First-principles data

We ran HSE06 on r2SCAN geometries on an O atom (bonded to 3 In; to 3 In and 1 Zn without the defect; 2.41 Å from the defect) at an O vacancy with one H 3.6 Å away (charge -1; as H on metal; the missing O was bonded to 1 In, 2 Ga and 1 Zn; the metals nearest to the vacant site are Ga at 1.3 Å, In at 1.7 Å, Zn at 2.7 Å, Ga at 3.1 Å and Zn at 3.3 Å) in amorphous In-Ga-Zn oxide (In:Ga:Zn = 2:1:3) (remark: such values missed their lab check; a learned potential made the glass; metals trap two of the electrons, and in HSE06 such forms are almost never as stable as charge +1; the sign means little, as η is near 1) and found that its quadrupole coupling C_Q of ¹⁷O is 4.19 MHz. We ran DFT (r2SCAN) on an O atom (bonded to 1 Ga and 2 Zn; 3.19 Å from the defect) at an O vacancy holding one H (charge +1; as H on metal; the missing O was bonded to 1 Ga and 2 Zn; nearest metals Ga at 1.7 Å, Zn at 2.0 Å, Zn at 2.1 Å, Ga at 3.0 Å and Zn at 3.4 Å) in amorphous Ga-Zn mixed oxide with a molar Ga-to-Zn ratio of 1:2 (remark: such values missed their lab check; a learned potential made the glass) and found that its quadrupole coupling C_Q of ¹⁷O is -3.55 MHz and its field-gradient asymmetry η is 0.82. We ran DFT (r2SCAN) on an O atom (bonded to 2 In and 1 Ga; 3.83 Å from the defect) at interstitial H (charge +1; as a hydroxyl; nearest metals Zn at 2.4 Å, Zn at 2.4 Å, Zn at 2.7 Å, In at 2.8 Å and Ga at 2.9 Å) in low-density amorphous InGaZnO4 (5.24 g/cm³) (remark: such values missed their lab check; a learned potential made the glass; includes a lasting rearrangement of the glass) and found that its quadrupole coupling C_Q of ¹⁷O is 4.37 MHz and its field-gradient asymmetry η is 0.38. We ran DFT (r2SCAN) on an O atom (bonded to 3 In and 1 Ga at 1.86 to 2.32 Å) in amorphous In-Ga-Zn-O (In:Ga:Zn = 3:2:1) (quenched structure 6, no defects) (remark: such values missed their lab check; a learned potential made the glass) and found that its quadrupole coupling C_Q of ¹⁷O is -3.59 MHz and its field-gradient asymmetry η is 0.32.